Simulation summary

With r2SCAN+rVV10, we obtain for ordered CdTe₀.₈₇₅Se₀.₁₂₅ [F4̄3m] an average QTAIM charge of Cd of 0.63 e, an average QTAIM charge of Te of -0.61 e and an average QTAIM charge of Se of -0.81 e.

With r2SCAN meta-GGA, we obtain for YCu₄Al₈ [I4/mmm] an average QTAIM charge of Y of 1.48 e, an average QTAIM charge of Cu of -1.50 e and an average QTAIM charge of Al of 0.57 e.

With r2SCAN meta-GGA, we obtain for La₅Si₂Sb [I4/mcm] an average QTAIM charge of La of 1.05 e, an average QTAIM charge of Si of -1.68 e and an average QTAIM charge of Sb of -1.89 e.

With r2SCAN+rVV10, we obtain for C₂H₂AgN₃ [P1̄] an average QTAIM charge of Ag of 0.59 e, an average QTAIM charge of C of 1.07 e, an average QTAIM charge of N of -0.97 e and an average QTAIM charge of H of 0.09 e.

With r2SCAN meta-GGA, we obtain for La₄IrPd₂ [C2/m] an average QTAIM charge of La of 1.19 e, an average QTAIM charge of Ir of -1.98 e and an average QTAIM charge of Pd of -1.38 e.

Calculations on TaPtTe₂ [P2₁/c] with r2SCAN+rVV10 yield an average QTAIM charge of Pt of -0.91 e, an average QTAIM charge of Ta of 1.35 e and an average QTAIM charge of Te of -0.22 e.

With r2SCAN meta-GGA, we obtain for GdMgAg₂ [Fm3̄m] an average QTAIM charge of Gd of 1.47 e, an average QTAIM charge of Mg of 1.45 e and an average QTAIM charge of Ag of -1.46 e.

With r2SCAN meta-GGA, we obtain for CrRh₅Cu₂ [I4/mmm] an average QTAIM charge of Cr of 1.04 e, an average QTAIM charge of Rh of -0.28 e and an average QTAIM charge of Cu of 0.17 e.

With r2SCAN+rVV10, we obtain for Sr₆N₃HI₂ [P3̄m1] an average QTAIM charge of Sr of 1.41 e, an average QTAIM charge of N of -2.00 e, an average QTAIM charge of H of -0.80 e and an average QTAIM charge of I of -0.81 e.

With r2SCAN meta-GGA, we obtain for RhAu4Zn5 [P4/mmm] an average QTAIM charge of Rh of -0.53 e, an average QTAIM charge of Au of -0.60 e and an average QTAIM charge of Zn of 0.59 e.

With r2SCAN meta-GGA, we obtain for LaYSc₃ [C2/m] an average QTAIM charge of La of 0.13 e, an average QTAIM charge of Y of 0.86 e and an average QTAIM charge of Sc of -0.33 e.

Calculations on C₁₂H₁₈BrN₄O₃Re [P1̄] with r2SCAN+rVV10 yield an average QTAIM charge of N of -1.00 e, an average QTAIM charge of H of 0.12 e, an average QTAIM charge of Re of 1.55 e, an average QTAIM charge of C of 0.39 e, an average QTAIM charge of O of -1.22 e and an average QTAIM charge of Br of -0.74 e.